Calculated properties

At the CHGNet 0.3.0 (machine-learned potential) level, a sheet of In6TeS5 (remark: doubtful: the cell and its end members may not have kept one structure) shows an alloy formation energy referenced to the corresponding InTe and InS sheets of 5.818 meV per atom.
According to DFT (LDA), an ultrathin sheet of ordered InTe0.5S0.5 (remark: doubtful: it includes the strain energy of another functional's geometry) has an alloy formation energy referenced to the corresponding InTe and InS sheets of 11.41 meV per atom.